Na2K2H3Cl (space group I4/mmm) by DFT-PBEsol (remark: doubtful: the cell and its end members may not have kept one structure) -> mixing enthalpy with respect to P4/mmm NaKCl2 and P4/mmm NaKH2 40.26 meV per atom